When a Zn atom (neighbours O at 1.93, 1.95 and 2.00 Å; H at 1.69 Å; nearest metal Zn at 3.02 Å; 1.69 Å from the defect) at interstitial H (charge 0; as H on metal; nearest metals Zn at 1.6 Å, Zn at 1.7 Å, Ga at 2.6 Å, Zn at 2.7 Å and Zn at 2.9 Å) in gallium zinc oxide (amorphous, 1 Ga per 2 Zn) is calculated with LAK on r²SCAN geometries (remark: a learned potential made the glass; the structure isn't a minimum in HSE06; the isotropic part lacks core polarization; this form is never the stable one in HSE06), the ⁶⁷Zn Fermi contact coupling constant is -16.5 MHz, the ⁶⁷Zn hyperfine principal value (smallest in magnitude) is -6.5 MHz, the principal value of A(⁶⁷Zn) with the second-largest magnitude is -17.8 MHz and the ⁶⁷Zn HFC tensor principal value of greatest magnitude is -25.1 MHz.
When a surface O atom (bonded to Si; accepting an H bond from N, accepting an H bond from O; 0.4 Å below the adsorbate-free surface's top heavy atom) beside reacted Sn(iPr)(NMe2)3 (turned into C9H27N3Sn (with H2 from the slab, on O)) on silanol-terminated SiO2 (α-cristobalite, (101) face) with 4.9 single ≡Si–OH sites per nm² (at a coverage of 0.61/nm²) is calculated with HSE06 ΔSCF on r²SCAN+rVV10 geometries (remark: its lab check passed, but had no case like this; other products may be lower), the O 1s XPS binding energy referred to the vacuum level of the surface before adsorption and calibrated to a single measured peak is 535.18 eV and the O 1s CLS relative to the substrate component is -2.77 eV.
When a copper interstitial defect in monoclinic hafnium oxide (charge 0, spin 1/2, about C1 symmetry, nucleus: Hf with 7 O at 2.08 to 2.30 Å and 1 Cu at 2.57 Å, 2.57 Å from the atom with the most spin) is calculated with HSE06 (remark: this charge is never the stable one), the Voronoi atomic spin population ρ is 0.157 electrons, the integrated s spin density inside the atomic PAW sphere is 0.002 electrons, the p-orbital spin population in the atom's PAW sphere is 0.004 electrons and the Nd↑ − Nd↓ in the atom's PAW sphere is 0.140 electrons.
When the elementary step SiHCl3* → SiHCl2* + Cl* on Si-terminated MoSi2(10-11) (hexagonal phase) is calculated with harmonic transition-state theory on RPBE//rev-vdW-DF2 (remark: the saddle is mainly another motion than the bond's breaking; further bonds break past the saddle), the log10 kb (s⁻¹ per site, unit coverages) at 300 °C is 4.8 and the log10 of the reaction probability per incident gas molecule at 300 °C is -12.0.
We ran B2GP-PLYP-D3(BJ)//ωB97X-D3(BJ) on the reaction La(OH)(g) + e⁻ → La(g) + OH⁺(g) + 2e⁻ (remark: not checked against measurements; spin-contaminated; an atom's spin-orbit lowering may be too small) and found that its 0 K thermochemical threshold energy is 18.33 eV.
When oxygen vacancy near the a-HfO2/a-InGaZnO4 interface (site in the amorphous InGaZnO4 film, 2.8 Å off interface 2, bonds to 1 gallium, 2 indium and 1 zinc) is calculated with HISS (remark: one site in one model; shallow levels aren't counted; the defect moves or rebonds away from this site; a lower structure may be missing), the stable charge state q for any EF in the a-InGaZnO4 gap is 2 e.
We ran LDA on brookite TiO2 with 2 Pb for Ti and 2 O vacancies in 8 formula units (lowest arrangement found, stress-free) (remark: the same calculation in r2SCAN+rVV10 missed its lab check; the rutile cell is probably only metastable; the rutile cell is partly reconstructed; the brookite cell is probably only metastable; the brookite cell is partly reconstructed; these methods wrongly put other TiO2 phases below rutile; the brookite cell's phonons weren't tested) and found that its total-energy difference (this phase minus rutile) is -91.2 meV per formula unit.
When an O atom (of a hydroxyl; neighbours Zn at 1.99 Å (which has 4 O), Zn at 2.07 Å (4 O), Zn at 2.08 Å (5 O); H at 0.988 Å; 0.99 Å from the defect) at interstitial H (charge -1; as a hydroxyl; nearest metals Zn at 2.3 Å, Zn at 2.6 Å, Zn at 2.6 Å, In at 2.7 Å and Zn at 2.9 Å) in a-InGaZnO4 obtained at a quenching rate of 3 K ps⁻¹ is calculated with LAK on r²SCAN geometries (remark: such values missed their lab check; a learned potential made the glass; metals trap two of the electrons, and in HSE06 such forms are almost never as stable as charge +1; includes a lasting rearrangement of the glass), the ¹⁷O NMR quadrupolar coupling parameter C_Q is -5.15 MHz and the electric-field-gradient (EFG) asymmetry η is 0.76.
We ran r²SCAN+rVV10 on the reaction Mo* + Hhfac(g) → Mo(hfac)(g) + 0.5 H2(g) at the added Mo atom (originally bonded to 4 Mo) on Mo(110) with an adatom (1.75 nm² cell) (remark: not checked against measurements) and found that its overall ΔE per removed atom is 3.13 eV.
We ran r2SCAN on S substituting for Si at the coincidence interface of Si-terminated CoSi2(111) with bcc Ta(110) (occupying the Si lattice site 0.4 Å from the boundary plane, 1.22 nm² of interface per impurity atom, 5:8 surface cell coincidence, in-plane misorientation 24.7°, Ta slab strained by 0.5% and -1.5%) (remark: not checked against measurements; an idealized interface, with no sites tried inside the Ta) and found that its E_seg relative to a substitutional site in bulk CoSi2 (negative if bound) is -0.75 eV.
When B on C's site next to O on C's site in 4H-SiC (P63mc) (4H polytype, charge -1, on the C site with 4 Si at 1.89 Å, atom: O with 2 Si at 1.67 Å, part of the defect) is calculated with PBEsol ΔSCF on r²SCAN geometries (remark: such values missed their lab check), the O 1s core-level shift with respect to O_C in the +2 charge state is -3.02 eV.
When one oxygen atom replacing silicon 2.1 Å into CsCl-type RuSi from the (110) facet terminated by ruthenium and silicon (oxygen relaxes away from the ideal site) is calculated with RPBE on rescaled rev-vdW-DF2 geometries (remark: the same calculation in rev-vdW-DF2 missed its lab check on pure metals; metastable, as the impurity lies over 1 eV lower away from the site), the ΔE for host + H2O(g) → host with O replacing one Si + H2(g) + Si(s) is 4.53 eV and the solute segregation energy (zero at the corresponding site 4.2 Å deep, negative where this site is more stable) is 0.67 eV.
When the reaction Si-H + HBr → Si-Br + H2 of one molecule with one Si-H bond in hydrogenated amorphous silicon nitride (a-SiN:H, 20 at.% H, Si44N62H26 supercell) (at one 1.48 Å bond picked for a low transition state, with the attacked Si bonded to H at 1.48, N at 1.74, N at 1.75 and N at 1.78 Å, and the leaving H to 1 Si, before the molecule comes) is calculated with r²SCAN+rVV10 (remark: the glass is a bond-switching model), the Bader charge on the attacked Si atom is 2.97 e and the Bader charge of the leaving hydrogen is -0.66 e.
We ran RPBE//r²SCAN+rVV10 on the etch step (*Si)2(*SiF)SiF + F2(g) → (*Si)2SiF2 + *SiF2 (F2 breaking the Si-Si dimer bond; biaxially strained by +2%) on Si(100)-(2×1), with one F on each dimer atom (1.23 nm² cell) (remark: not checked against measurements) and found that its relative energy of the product (separated reactants = 0) is -7.43 eV.
When the reaction O-H* + Ru(tmm)(CO)3 → O-Ru(CO)3(tmm·H)* (Ru(tmm)(CO)3 = tricarbonyl(trimethylenemethane)ruthenium) at a full inhibitor layer of aniline (bound by aniline + OH* → C6H6N* + H2O; 4.2 per nm²), less one molecule per cell, on Cu2O(100) with 5.6×10¹⁴ cm⁻² bridging OH (copper native oxide model) (lateral cell area 1.43 nm², under 10 Pa of gas) is calculated with transition-state theory on r²SCAN+rVV10 (remark: not checked against measurements; from a constrained structure, not a true saddle; with estimated vibrations), the log10(ν / s⁻¹) of the reaction out of the adsorbed state at 250 °C is 12.9 and the log10 of the surface reaction rate constant relative to the adsorbed state, k in s⁻¹, T = 250 °C is -4.0.
We ran scalar-relativistic r²SCAN on an isolated Rb⁰–Cs⁰ atom pair (lowest state found, impact parameter b = 0, vs. Ecm) (remark: not checked against measurements) and found that its minimum approach distance at an energy of 1000 eV is 0.702 Å and its minimum approach distance at an energy of 3000 eV is 0.4936 Å.